Calculated properties

## Ni3Ga2 (R-3m)
r²SCAN results
interband ε2 (3 eV): 9.6
interband ε2 (5 eV): 9.7